Computed values

MgPt<sub>3</sub> [#166] by r²SCAN+rVV10 → ρ<sub>calc</sub> 14.76 g/cm3, decomposition energy ΔE<sub>d</sub> (compound minus competing phases) 221 meV atom⁻¹, cohesion energy 5.43 eV per atom, DOS at E<sub>F</sub> 0.54 per eV per atom
α-vanadyl sulfate [#85] by r²SCAN+U → ρ<sub>calc</sub> 3.40 g/cm3, decomposition energy ΔE<sub>d</sub> (compound minus competing phases) 16 meV atom⁻¹; vs measured: density 3.36 g/cm³ (α, powder, X-ray density)
chalcopyrite CdSnP2 [I-42d] by r²SCAN+rVV10 → ρ<sub>calc</sub> 4.83 g/cm3, decomposition energy ΔE<sub>d</sub> (compound minus competing phases) -31 meV atom⁻¹, cohesion energy 3.13 eV per atom; vs measured: density 4.85 g/cm³ (chalcopyrite, 298 K, X-ray)
Cm<sub>3</sub>O [#164] by r2SCAN → ρ<sub>calc</sub> 11.49 g/cm3, cohesion energy 4.92 eV per atom, DOS at E<sub>F</sub> 0.693 per eV per atom
Er<sub>2</sub>Mg<sub>2</sub>Ru [#139] by r2SCAN → ρ<sub>calc</sub> 6.95 g/cm3, DOS at E<sub>F</sub> 0.46 per eV per atom
LaNO<sub>5</sub>SiY<sub>2</sub> [#36] by r2SCAN → ρ<sub>calc</sub> 5.29 g/cm3, decomposition energy ΔE<sub>d</sub> (compound minus competing phases) 51 meV atom⁻¹, cohesion energy 6.89 eV per atom
InAlSi2Se6 [P4/mbm] by r²SCAN+rVV10 → ρ<sub>calc</sub> 3.88 g/cm3, decomposition energy ΔE<sub>d</sub> (compound minus competing phases) 64 meV atom⁻¹, cohesion energy 3.82 eV per atom
MgNa<sub>2</sub>SiTe<sub>4</sub> [#82] by r²SCAN+rVV10 → ρ<sub>calc</sub> 3.80 g/cm3, decomposition energy ΔE<sub>d</sub> (compound minus competing phases) 64 meV atom⁻¹, cohesion energy 3.07 eV per atom
Ca<sub>3</sub>O<sub>13</sub>Sr<sub>2</sub>V<sub>3</sub> [#176] by r²SCAN+U → ρ<sub>calc</sub> 3.63 g/cm3, decomposition energy ΔE<sub>d</sub> (compound minus competing phases) 20 meV atom⁻¹
CrGaMo<sub>2</sub>O<sub>8</sub> [#8] by r²SCAN+U → ρ<sub>calc</sub> 4.98 g/cm3, decomposition energy ΔE<sub>d</sub> (compound minus competing phases) 52 meV atom⁻¹
Cs<sub>2</sub>NiSiTe<sub>4</sub> [#15] by r²SCAN+rVV10 → ρ<sub>calc</sub> 4.68 g/cm3, decomposition energy ΔE<sub>d</sub> (compound minus competing phases) 150 meV atom⁻¹, cohesion energy 3.24 eV per atom
H<sub>4</sub>Ti<sub>11</sub> [#166], no spin by r2SCAN → ρ<sub>calc</sub> 4.41 g/cm3, cohesion energy 4.24 eV per atom, DOS at E<sub>F</sub> 0.657 per eV per atom